DFT results

[r²SCAN+rVV10] SiCl2 on H-precovered Ru(0001) at one monolayer, H in fcc hollows, not dissociated, surface concentration 0.99E14 cm-2 (remark: a lower site may have been missed; a bond of the surface opens): length of the shortest adsorbate-to-surface Si-Ru bond = 2.32 angstrom, length of the shortest adsorbate-to-surface Si-H bond = 1.69 angstrom, maximum adsorption-induced Si–Cl bond length change = -0.011 angstrom
[rev-vdW-DF2] cyclo[CH(SiH3)CHCHCHCH] adsorbed on Ru/Si-terminated CsCl-type RuSi(110): d(Si_ads–Ru_surf), shortest = 2.44 angstrom, minimum Si-Si bond length between adsorbate and surface = 2.67 angstrom, d(H_ads–Ru_surf), shortest = 1.69 angstrom, d(C_ads–Ru_surf), shortest = 2.27 angstrom, r_max(Si–H), adsorbate-internal bonds = 1.81 angstrom, Si–C bond length in the adsorbate = 1.95 angstrom